{"formula": "SnTa2Zn", "sg": "Pmmm, orthorhombic", "case": "+0.8% (001) biaxial strain", "xc": "DFT (LDA)", "remark": "doubtful", "avg. Fermi velocity v_F [10⁵ m/s]": 4.347}
{"formula": "L12 AuCu3", "sg": "Pm-3m", "case": "+1.6% biaxial strain in the (001) plane", "xc": "rSCAN", "remark": "doubtful", "avg. Fermi velocity v_F [10⁵ m/s]": 9.022}
{"formula": "Ag3Ni", "sg": "Pm-3m, cubic", "xc": "DFT-PBE", "avg. Fermi velocity v_F [10⁵ m/s]": 4.971, "VRH shear modulus G [GPa]": 29.49, "Hill-averaged Young's modulus [GPa]": 81.20, "elastic stiffness coefficient c11 [GPa]": 126.2, "elastic stiffness coefficient c12 [GPa]": 101.8, "elastic stiffness coefficient c44 [GPa]": 52.47}
{"formula": "TiCd", "sg": "P4/nmm", "case": "on the lattice of TiAg", "xc": "DFT-PBEsol", "remark": "doubtful", "avg. Fermi velocity v_F [10⁵ m/s]": 3.122}